Calculated properties

With r2SCAN+rVV10 with HSE06 band edges, we obtain for Pnma SrZrO3(001) on Pm-3m BaSnO3(110), fit 2 a hole barrier from SrZrO3 into BaSnO3 of 0.159 eV and an electron barrier from BaSnO3 into SrZrO3 of 2.88 eV.
Calculations on MgBe2N2 (0001) [P-3m1] on magnesium oxide (100) [Fm-3m], lattice match 2 with r2SCAN+rVV10 with HSE06 band edges yield a hole barrier from MgBe2N2 into MgO of 2.01 eV and an electron barrier from MgO into MgBe2N2 of 0.744 eV.
With r2SCAN+rVV10 with HSE06 band edges, we obtain for yttrium fluorosulfide (10-10) [P63/mmc] on barium titanate (100) [P4mm], lattice match 2 a hole barrier from YSF into BaTiO3 of 0.598 eV and an electron barrier from BaTiO3 into YSF of 0.847 eV.
Calculations on gallium antimonide (110) [F-43m] on boron nitride (0001) [P63/mmc] with r2SCAN+rVV10 with HSE06 band edges yield a hole barrier from GaSb into BN of 2.19 eV and an electron barrier from BN into GaSb of -2.72 eV.
With r2SCAN+rVV10 with HSE06 band edges, we obtain for thallium bromide (110) [Pm-3m] on TiPtSn (110) [F-43m] a hole barrier from TlBr into TiPtSn of -1.31 eV and an electron barrier from TiPtSn into TlBr of -0.669 eV.
Calculations on lanthanum copper oxysulfide (102) [P4/nmm] on SiGe (110) [F-43m] with r2SCAN+rVV10 with HSE06 band edges yield a hole barrier from LaCuOS into SiGe of -0.774 eV and an electron barrier from SiGe into LaCuOS of 1.07 eV.
Calculations on Cmc21 BaZnF4(110) on I-42d CuInS2(110), fit 2 with r2SCAN+rVV10 with HSE06 band edges yield a hole barrier from BaZnF4 into CuInS2 of -3.68 eV and an electron barrier from CuInS2 into BaZnF4 of 2.30 eV.
With r2SCAN+rVV10 with HSE06 band edges, we obtain for Fd-3m ZnFe2O4(100) on I-42d AgAlS2(101) a hole barrier from ZnFe2O4 into AgAlS2 of -1.03 eV and an electron barrier from AgAlS2 into ZnFe2O4 of -1.33 eV.
Calculations on P-421m BaS3(100) on P63/mmc WSe2(0001) with r2SCAN+rVV10 with HSE06 band edges yield a hole barrier from BaS3 into WSe2 of -0.735 eV and an electron barrier from WSe2 into BaS3 of 0.301 eV.
Calculations on zinc germanium arsenide (100) [I-42d] on strontium orthotitanate (001) [I4/mmm] with r2SCAN+rVV10 with HSE06 band edges yield a hole barrier from ZnGeAs2 into Sr2TiO4 of 3.07 eV and an electron barrier from Sr2TiO4 into ZnGeAs2 of 0.553 eV.
Calculations on thorium silicate (100) [I41/amd] on molybdenum ditelluride (0001) [P63/mmc] with r2SCAN+rVV10 with HSE06 band edges yield a hole barrier from ThSiO4 into MoTe2 of -3.13 eV and an electron barrier from MoTe2 into ThSiO4 of 2.47 eV.
Calculations on silica (10-10) [P3221] on dicalcium aluminate (010) [Ima2] with r2SCAN+rVV10 with HSE06 band edges yield a hole barrier from SiO2 into Ca2Al2O5 of -1.47 eV and an electron barrier from Ca2Al2O5 into SiO2 of 1.11 eV.